{"formula": "Pd3Pt3Sn2Si", "sg": "P-62m", "case": "(11-21) slab", "xc": "RPBE", "remark": "on the PtSi side of (11−21), nearest to Pt and Si", "barrier to splitting gaseous CO2 in RPBE [eV]": 0.78, "energy of CO2's fragments side by side in RPBE [eV]": 0.36}
{"formula": "ErPt5Ga2", "sg": "I4/mmm", "case": "(114) slab", "xc": "RPBE", "remark": "on (114), C next to Pt, O to Er and Pt", "barrier to splitting gaseous CO2 in RPBE [eV]": 0.58, "barrier to splitting adsorbed CO2 in RPBE [eV]": 1.09, "transition-state energy for splitting CO2 in RPBE [eV]": 0.58, "energy of CO2's fragments side by side in RPBE [eV]": 0.33}
{"formula": "V3Ni10Ga", "sg": "C2/m", "case": "(001) slab", "xc": "RPBE", "remark": "on (001), C next to Ni, O to Ga and Ni", "barrier to splitting gaseous CO2 in RPBE [eV]": 1.21, "transition-state energy for splitting CO2 in RPBE [eV]": 1.21, "energy of CO2's fragments side by side in RPBE [eV]": 0.51}
{"formula": "delafossite CuCrO2", "case": "(01-12) slab", "xc": "RPBE", "remark": "on (01−12), next to Cr", "barrier to splitting gaseous CO2 in RPBE [eV]": 1.91, "transition-state energy for splitting CO2 in RPBE [eV]": 1.91, "energy of CO2's fragments side by side in RPBE [eV]": 0.92}
{"formula": "Na2Pd2In", "sg": "P-3m1", "case": "(0001) slab", "xc": "RPBE", "remark": "on (0001), C next to Na and Pd, O to In and Na", "barrier to splitting gaseous CO2 in RPBE [eV]": 0.84, "barrier to splitting adsorbed CO2 in RPBE [eV]": 1.62, "transition-state energy for splitting CO2 in RPBE [eV]": 0.84, "energy of CO2's fragments side by side in RPBE [eV]": 0.46}
{"formula": "MgCu4Sn", "sg": "F-43m", "case": "(111) surface", "xc": "RPBE", "remark": "on the Cu side of (111), nearest to Cu", "barrier to splitting gaseous CO2 in RPBE [eV]": 1.13, "transition-state energy for splitting CO2 in RPBE [eV]": 1.07, "energy of CO2's fragments side by side in RPBE [eV]": 0.91}
{"formula": "NiZn2", "sg": "Cmcm", "case": "(130) slab", "xc": "RPBE", "remark": "on (130), nearest to Ni and Zn", "barrier to splitting gaseous CO2 in RPBE [eV]": 1.02, "transition-state energy for splitting CO2 in RPBE [eV]": 1.02, "energy of CO2's fragments side by side in RPBE [eV]": 0.52}
{"formula": "magnesiochromite (MgCr2O4)", "case": "(100) slab", "xc": "RPBE", "remark": "on (100), next to Cr", "barrier to splitting gaseous CO2 in RPBE [eV]": 1.76, "transition-state energy for splitting CO2 in RPBE [eV]": 1.76, "energy of CO2's fragments side by side in RPBE [eV]": 0.99}